With Stillinger-Weber (force field), we obtain for CdHg2S3 in Cmc21 a VRH shear modulus G of 29.35 GPa, an E_Hill of 76.66 GPa, a Poisson's ratio from the Hill-averaged bulk and shear moduli of 0.306, a polycrystalline longitudinal elastic wave velocity v_l of 3.947 km/s, a polycrystalline shear wave velocity of 2.086 km/s and a Debye temperature derived from elastic moduli of 237.4 K.
Calculations on Li3NbSe2Te2 in Cmm2 with SevenNet-0 (machine-learned potential) yield a VRH shear modulus G of 5.60 GPa, an E_Hill of 14.11 GPa, a Poisson's ratio from the Hill-averaged bulk and shear moduli of 0.259, a polycrystalline longitudinal elastic wave velocity v_l of 2.302 km/s, a polycrystalline shear wave velocity of 1.312 km/s and a Debye temperature derived from elastic moduli of 134.6 K.
Calculations on ScTiAu₂ in #51 with SevenNet-l3i5 (machine-learned potential) yield a VRH shear modulus G of 28.10 GPa, an E_Hill of 77.92 GPa, a Poisson's ratio from the Hill-averaged bulk and shear moduli of 0.386, a polycrystalline longitudinal elastic wave velocity v_l of 3.733 km/s, a polycrystalline shear wave velocity of 1.607 km/s and a Debye temperature derived from elastic moduli of 204.1 K.
With PET-OMAD-S (machine-learned potential), we obtain for Ti₂W₂CN₃ in #25 a VRH shear modulus G of 158.5 GPa, an E_Hill of 403.1 GPa, a Poisson's ratio from the Hill-averaged bulk and shear moduli of 0.272, a polycrystalline longitudinal elastic wave velocity v_l of 6.843 km/s, a polycrystalline shear wave velocity of 3.833 km/s and a Debye temperature derived from elastic moduli of 590.4 K.